Simulation summary

a mean-field microkinetic model on r2SCAN+rVV10//rev-vdW-DF2 (worse than guessing on published processes) run on thermal ALD of Ir on Ir(100) from Ir(EtCp)(chd), then O3, doses: 10 Pa for 2 s then 100 Pa for 10 s, with 5 s purges, chd: 1,3-cyclohexadiene (remark: this model missed its lab check; the model has no sink for the precursor's carbon, so any that stays limits growth; no growth of Ir, with solid IrO2 favoured; that may be false, as this functional puts deposition too far uphill) finished: net Ir atom uptake per ALD cycle at 100 °C = 0.00 atoms/nm²